First-principles data

| Formula | Symmetry | Theory | Remark | Result | experiment |
|---|---|---|---|---|---|
| rutile HfO2 | P42/mnm | hybrid DFT (HSE06) | - | computed minimum direct band gap 5.65 eV; ρ 9.26 g/cc; energy above the convex hull of competing phases 33 meV per atom | HfO2 (phase not stated): smallest direct gap 5.9 eV, density 10.108 g/cm³ (X-ray diffraction) |
| triclinic Sr7LaMn8Se8O48 | P1 | r²SCAN+U | the magnetic order is undecided | largest site-resolved magnetic moment 3.29 Bohr magnetons; net magnetization 0.01 T; ferromagnetic stabilization energy relative to the lowest competing magnetic order -1 meV per magnetic atom | - |